α-cristobalite SiO$_2$(101) surface with 4.9 single silanol groups per nm², band of the rock of CH3 bonded to In (mixed with the motion of the slab's own bonds; 4 modes per cell) at the reacting site after the step O-H* + InMe3 → O-InMe2* + CH4, cell area 1.6 nm² / r2SCAN+rVV10 (remark: such values missed their lab check in r2SCAN+rVV10; the product may have lower forms; less sure, as it couples to atoms that were held) / intensity-weighted harmonic frequency ΣI_iω_i/ΣI_i: 708 cm^-1 / ω$_{harm}$ (D in place of H): 540 cm^-1
RuF$_2$* → RuF* + F* on Ru(0001) / r2SCAN+rVV10//rev-vdW-DF2 (remark: this method puts whole depositions too far uphill) / reaction energy with each species adsorbed separately: -0.42 eV
the gas-phase dissociation dmp → CH2NMe2 + C2H4, parent molecule: 3-dimethylaminopropyl radical / ωB97M-V//ωB97X-D3(BJ) (remark: not checked against measurements) / BDE(0 K): 0.59 eV
gaseous Ni(CO)3(NMe3)⁺, doublet, cation of: tricarbonyl(trimethylamine)nickel / ωB97X-D3(BJ) / energy of zero-point vibrations: 3.993 eV